First-principles data

Formula	Symmetry	Method	Remark	Harmonic mean of the directional hole effective masses [m_e]
trigonal Al3F4S4Sc	No. 156	HSE06+D3	doubtful	2.923